Crystal & Space group & Case & Method & Result \\
\hline
InGaMgO4 & R3m & neutral In-on-Ga antisite, 28-atom cell, from the pure elements & DFT (LDA) & E_form 1.41 eV \\
(10-11)-oriented NbTa2C3 surface & No. 189 & 10.0-Å-thick slab & optB88-vdW & density of states within about 0.2 eV of the Fermi energy 0.379 states/eV per atom \\